r2SCAN+D3(BJ) gives monoclinic TiSnSe2Te2 [Pm, monoclinic] a density of states within about 0.4 eV of the Fermi level of 0.356 states/eV per atom.
optB88-vdW gives neutral antisite germanium on the gallium sublattice (GeGa) in tetragonal Li2Ga2SiGe [P-4m2, tetragonal] (24-atom host supercell) a density of states within about 0.4 eV of the Fermi level of 0.181 states/eV per atom.
r²SCAN predicts that a hafnium dopant on a titanium site (HfTi) (14-fold site) in hexagonal Ti5Nb [P6/mmm, hexagonal] (1 out of 30) has a density of states within about 0.4 eV of the Fermi level of 1.138 states/eV per atom.
optB88-vdW predicts that tetragonal TaNbC2 [P4/mmm, tetragonal] has a density of states within about 0.4 eV of the Fermi level of 0.338 states/eV per atom.
GGA-PBE gives fluorite-type PtIn2 a density of states within about 0.4 eV of the Fermi level of 0.377 states/eV per atom.
GGA-PBE gives a neutral silicon-site vacancy (VSi) (next to 1 Ge and 3 Sn) in trigonal SnGe5Si2 [P3m1, trigonal] (32-atom host supercell) a density of states within about 0.4 eV of the Fermi level of 0.176 states/eV per atom.
LDA gives As substituting for S (next to 3 V) in MoVS4 [P-6m2] (6.25% As) a density of states within about 0.4 eV of the Fermi level of 0.465 states/eV per atom, a net spin moment of the cell of 0.004 μB, a largest spin moment on one atom of 0.001 μB and a spin polarisation near the Fermi level of -2.42 %.
PW91 predicts that W [Im-3m] has a density of states within about 0.4 eV of the Fermi level of 0.486 states/eV per atom.
GGA-PBEsol gives orthorhombic Hf2ZrTiWN5 [Imm2, orthorhombic] a density of states within about 0.4 eV of the Fermi level of 0.393 states/eV per atom.
LDA predicts that Zn substituting for Al (12-fold site) in La3Al11 [C2/m] (1 in 22) has a density of states within about 0.4 eV of the Fermi level of 0.324 states/eV per atom.
r²SCAN predicts that tetragonal Th8CdCu3 [P422, tetragonal] has a density of states within about 0.4 eV of the Fermi level of 1.109 states/eV per atom and an energy of mixing from Th2Cu and Th2Cd in the I4/mcm structure of 20.47 meV/atom.
GGA-PBEsol predicts that a neutral carbon-site vacancy (VC) (next to 3 Si and 1 Sn) in trigonal GeSi2C2Sn [P3m1, trigonal] (24-atom host supercell) has a density of states within about 0.4 eV of the Fermi level of 0.201 states/eV per atom.
PBE+rVV10L predicts that iron on a lattice site (FeCo) in alpha-cobalt metal [P6_3/mmc, hexagonal] (-3% equibiaxial strain parallel to (0001), Fe doping level 6.25%) has a density of states within about 0.4 eV of the Fermi level of 1.049 states/eV per atom, a spin polarisation near the Fermi level of -52.96 %, a net spin moment of the cell of 26.41 μB and a largest spin moment on one atom of 2.510 μB.
r²SCAN predicts that a neutral Ti-on-V antisite in TiVGe4 [F222] (36-atom cell) has a density of states within about 0.4 eV of the Fermi level of 0.403 states/eV per atom.
r²SCAN gives a tin dopant on a tungsten site (Sn_W) in orthorhombic VWN2 [Pmm2, orthorhombic] (doped with 12.5% tin) (remark: doubtful: the average over energy may be far from the value at the Fermi level itself, and can even change the other way) a density of states within about 0.4 eV of the Fermi level of 0.397 states/eV per atom.
r²SCAN predicts that a fluorine dopant on a hydrogen site (FH) in tetragonal MoH [P4_2/mmc, tetragonal] (doped with 25% fluorine) has a density of states within about 0.4 eV of the Fermi level of 0.458 states/eV per atom.
rev-vdW-DF2 gives W substituting for Nb in NbMoB4 [P6/mmm] (1 in 4) a density of states within about 0.4 eV of the Fermi level of 0.413 states/eV per atom.
r²SCAN gives a phosphorus dopant on a selenium site (PSe) in tetragonal yttrium monoselenide [I4/mmm, tetragonal] (biaxial ε∥ = -2.4% on (001), doping level 1/16) a density of states within about 0.4 eV of the Fermi level of 0.447 states/eV per atom.
r²SCAN gives a silicon dopant on a phosphorus site (SiP) (site 3 of 6) in monoclinic TaNbP2 [Cm, monoclinic] (1 out of 18) a density of states within about 0.4 eV of the Fermi level of 0.268 states/eV per atom.
revPBE predicts that a tin dopant on a gallium site (SnGa) (site 2 of 6) in trigonal Ga6N5As [P3m1, trigonal] (doped with 16.7% tin) has a density of states within about 0.4 eV of the Fermi level of 0.197 states/eV per atom.
GGA-PBE gives the neutral nickel self-interstitial (Ni_i) in monoclinic IrPtNi2Si4 [Pm, monoclinic] (32-atom host supercell) a density of states within about 0.4 eV of the Fermi level of 0.263 states/eV per atom.
GGA-PBE gives a neutral carbon-site vacancy (VC) (next to 2 Hf and 4 Ta) in cubic HfTa3C4 [Pm-3m, cubic] (32-atom host supercell) a density of states within about 0.4 eV of the Fermi level of 0.311 states/eV per atom.
r2SCAN+rVV10 predicts that cubic Sn3SiGe4 [P-43m, cubic] has a density of states within about 0.4 eV of the Fermi level of 0.026 states/eV per atom.
GGA-PBEsol predicts that N substituting for C in ZrC [P63/mmc] (1 in 16) has a density of states within about 0.4 eV of the Fermi level of 0.142 states/eV per atom.
GGA-PBE predicts that orthorhombic Ta2F [Fmmm, orthorhombic] has a density of states within about 0.4 eV of the Fermi level of 0.666 states/eV per atom.
r²SCAN gives a niobium dopant on a tantalum site (NbTa) in orthorhombic TaWAs2 [Pmm2, orthorhombic] (doped with 25% niobium) a density of states within about 0.4 eV of the Fermi level of 0.390 states/eV per atom.
r2SCAN+rVV10 predicts that a neutral niobium-site vacancy (VNb) (site 6 of 8) in trigonal Nb4CP3 [P3m1, trigonal] (48-atom host supercell) has a density of states within about 0.4 eV of the Fermi level of 0.443 states/eV per atom.
GGA-PBEsol gives an indium dopant on a tin site (InSn) in Ti2CSn MAX phase (1 in every 8, with +1.6% equibiaxial strain parallel to (0001) in the ordered crystal's frame) a density of states within about 0.4 eV of the Fermi level of 0.471 states/eV per atom.
optB88-vdW gives a lanthanum dopant on a calcium site (LaCa) in tetragonal CaIn2Si2 [P4mm, tetragonal] (doped with 16.7% lanthanum) a density of states within about 0.4 eV of the Fermi level of 0.237 states/eV per atom.
GGA-PBE gives an arsenic dopant on a germanium site (AsGe) in tetragonal WGeSi [I4mm, tetragonal] (1 out of 9) a density of states within about 0.4 eV of the Fermi level of 0.205 states/eV per atom.
LDA predicts that a neutral boron-site vacancy (VB) (next to 2 C) in rhombohedral B13C2 [R-3m, rhombohedral] (30-atom host supercell) has a density of states within about 0.4 eV of the Fermi level of 0.139 states/eV per atom.
GGA-PBEsol predicts that a germanium dopant on an antimony site (GeSb) in rhombohedral SrHfSb2 [R-3m, rhombohedral] (1 out of 14) has a density of states within about 0.4 eV of the Fermi level of 0.272 states/eV per atom.